DFT results

Nb2AuC (P63/mmc), +1% (11-20) biaxial strain by PBEsol+DMFT => largest lasting moment of a d shell in the paramagnet 0.075 μB, largest instantaneous moment of a d shell 1.695 μB, mass enhancement of the quasiparticles 1.076
Mo4SSe6Te (Cm) by r²SCAN+D3(BJ) => calculated smallest direct gap 1.096 eV
Sn8GePb7 (P-4), -1.6% (110) biaxial strain by PET-MAD-S 1.6 (machine-learned potential) => energy relative to the unstrained cell 4.099 meV/atom, mean in-plane stress, positive in tension -1.111 GPa
CaMn2O5 (Pmmn), lattice fixed to that of CaV2O5 by hybrid DFT (HSE06) => calculated band gap 1.8 eV
KMnAs (P4/nmm), under 4.5 GPa by BLYP (remark: doubtful) => volume 21 Å³/atom
VCo5Ga6 (Immm), +3% biaxial strain in the (010) plane by MS-PBEl => density of states within about 0.4 eV of the Fermi level 0.447 states/eV per atom, spin polarisation near the Fermi level 20.00 %, largest spin moment on one atom 1.898 μB
La3Cu3Sb4 (I-43d), +1.5% (110) biaxial strain by DFT (LDA) => calculated band gap 0.2 eV
Ca2BiI (Imma) by DFT (r2SCAN) => calculated band gap 0.7 eV
PdNi8CuSn2 (P3m1) by hybrid DFT (HSE06) => density of states within about 0.4 eV of the Fermi level 0.592 states/eV per atom
HfMoSn2Se8 (C2/m), -0.75% biaxial strain in the (010) plane by rev-vdW-DF2 => density of states within about 0.4 eV of the Fermi level 0.497 states/eV per atom, spin polarisation near the Fermi level 7.22 %, largest spin moment on one atom 0.400 μB, energy relative to the unstrained cell 0.704 meV/atom, mean in-plane stress, positive in tension -0.586 GPa
LiCa2AgCl6 (R3), at 1 GPa by N12 => median energy of the optical transitions 9.137 eV
Sn3Cd3Se5Te (P4mm) by DFT-PBEsol => energy of formation -0.4 eV/atom